Computed values

[r2SCAN+D3(BJ)-ATM] Y4GaAsS2 (space group P2/m), O substituting for S (site 2 of 2), 1 in 8: density of states within about 0.4 eV of the Fermi level = 0.295 states/eV per atom
[rSCAN] TaN (space group P-62m): density of states within about 0.4 eV of the Fermi level = 0.090 states/eV per atom
[r²SCAN] IrIn5 (space group No. 140), Va_Ir[0] center, 24-site supercell: density of states within about 0.4 eV of the Fermi level = 0.364 states/eV per atom
[TM] HfAuAl (space group No. 187) (remark: doubtful): density of states within about 0.4 eV of the Fermi level = 0.496 states/eV per atom
[HSE] CaIn2SnTe4 (space group P2/m), neutral Sn interstitial, 32-atom cell: density of states within about 0.4 eV of the Fermi level = 0.312 states/eV per atom
[MS2] B20 PdAl: density of states within about 0.4 eV of the Fermi level = 0.272 states/eV per atom
[LDA] W2Ag2CuAl3 (space group No. 99): density of states within about 0.4 eV of the Fermi level = 0.604 states/eV per atom
[LDA] AgCu4F8 (space group No. 12), Ag_Cu[0] center (site 1 of 2), 26-site supercell (remark: doubtful: the average over energy may be far from the value at the Fermi level itself, and can even change the other way): density of states within about 0.4 eV of the Fermi level = 0.786 states/eV per atom, spin polarisation near the Fermi level = -34.54 %
[r²SCAN] Ti2MoAl (space group No. 123), Va_Ti[0] center, 32-site supercell: density of states within about 0.4 eV of the Fermi level = 0.759 states/eV per atom
[r²SCAN] tantalum disilicide (TaSi2) (space group No. 151), W_Ta center, sublattice concentration 1/9: density of states within about 0.4 eV of the Fermi level = 0.278 states/eV per atom
[LDA] copper(III) fluoride (CuF3) (space group No. 204), Cd_Cu center, sublattice concentration 1/8: density of states within about 0.4 eV of the Fermi level = 0.479 states/eV per atom
[GGA-PBEsol] RuPtAl4 (space group No. 166): density of states within about 0.4 eV of the Fermi level = 0.453 states/eV per atom
[MGGAC] Sc4CuTe (space group No. 11), I_Te center, sublattice concentration 1/4: density of states within about 0.4 eV of the Fermi level = 0.853 states/eV per atom
[r²SCAN] ScPt9Sn2 (space group No. 123): density of states within about 0.4 eV of the Fermi level = 0.458 states/eV per atom
[GGA-PBEsol] RuCuAl3 (space group No. 107), O_i[0] center, 25-site supercell: density of states within about 0.4 eV of the Fermi level = 0.276 states/eV per atom
[LDA] Ba3Bi4O12 (space group No. 204), O_i[0] center, 38-site supercell: density of states within about 0.4 eV of the Fermi level = 0.097 states/eV per atom